Formula; Symmetry; Case; experimental value; Theory; Remark; Result
HfTiGe2Si2; F222, no. 22; (110) slab, 4.3 Å film; -; r2SCAN; -; calculated band gap E_g 0.00 eV
SnGeO4; P2_1/c, no. 14; (010) slab, 7.0 Å film; -; MACE-MPA-0 (machine-learned potential); -; E_surf 0.96 J m-2
2H-SiC; P63mc; (11-20) surface, 7.7 Å film, hydrogen-capped; bulk SiC (3C, F-43m): smallest direct gap = 6.0 eV (298 K); WC; -; calculated minimum direct band gap 2.975 eV
Ni4Fe3Pt; I4/mmm; -; -; EAM (force field); -; "polycrystalline transverse sound velocity 2.275 km s⁻¹; Debye temperature (elastic) 340.1 K"
Ge3Sn; P-4m2, no. 115; -; -; LAK; -; D(E) averaged from about 0.4 eV below to about 0.4 eV above E_F 0.031 states/eV per atom
RhCo3Ni4Al8; P4/mmm, no. 123; -; -; LDA; -; D(E) averaged from about 0.4 eV below to about 0.4 eV above E_F 0.510 states/eV per atom
NbIrSi; Pnma, no. 62; (001) slab, 14.5 Å film; -; LDA; -; calculated band gap E_g 0.00 eV
SnSiO4; Pmn21; (100) surface, 5.9 Å film; -; LDA; doubtful: it includes the strain energy of another functional's geometry; E_surf 1.59 J m-2
cadmium germanium diphosphide chalcopyrite; -; -; band gap = 1.8 eV (chalcopyrite, 298 K); HSE06@PBE; -; calculated minimum direct band gap 1.555 eV
marcasite ruthenium diphosphide; -; neutral Ru vacancy defect, 24-atom cell; -; r2SCAN; -; "average outward relaxation of the first-neighbor shell around the defect -0.072 Å; largest displacement magnitude among host-lattice atoms 0.207 Å"
NiAg3In8; P422, no. 89; -; -; r2SCAN; -; formation enthalpy -0.05 eV/atom
Ta2O5; Cmmm; Zr substituting for Ta, 1 in 8; undoped Ta2O5 (phase not stated): band gap = 4.0 eV; vdW-DF2; -; "calculated width of the largest electronic gap close to E_F 2.353 eV; calculated energy gap between occupied and unoccupied states 0.000 eV"
NbSiC2; P3m1, no. 156; Sc dopant on a Nb site (site 2 of 2), 1 in 8; -; r2SCAN; -; "a 3.220 Å; lattice parameter c 10.98 Å; doped-site bond distance d_avg, averaged over the 4 nearest neighbours 2.143 Å; volume change per atom 0.615 %"
Hf3CrN4; P4/mmm, no. 123; -; -; HSE06; -; net magnetic moment μ 0.40 Bohr magnetons per atom
Cd2SeTe; P-4m2; neutral Cd vacancy, 32-atom cell, from the pure elements; -; SevenNet-l3i5+D3(BJ) (machine-learned potential); -; formation enthalpy 1.64 eV
W2MoN3; P3m1; -; -; PBE; -; formation enthalpy -0.09 eV/atom